First-principles data

formula	space group	method	electrical resistivity at 300 K [μΩ cm]	measured
LaNi2B2C	I4/mmm	r2SCAN	17.0	-
L12 TiAl3	Pm-3m	r2SCAN	11.0	TiAl3 (phase not stated): resistivity = 16.5 μΩ cm (fused sample)